r2SCAN predicts that a Zn dopant on a Si site in Mo₃Si in Pm3̄n, No. 223 (remark: not checked against measurements) has a solution energy (against bulk Zn and bulk Si) of 1.11 eV.
PBEsol on rescaled r2SCAN geometries predicts that one Cl atom captured by the Ti monovacancy in Ti₂AlN in P6₃/mmc, No. 194 (Cl with 3 Ti neighbors, one Al vacates its site to form the antisite Al_Ti, incl. vacancy formation, μ_Cl from the HCl/H₂ couple, μ_Ti from pure Ti) (remark: not checked against measurements) has a solution energy (without zero-point energy) of 3.70 eV and a solution energy (with zero-point energy from r2SCAN) of 3.70 eV.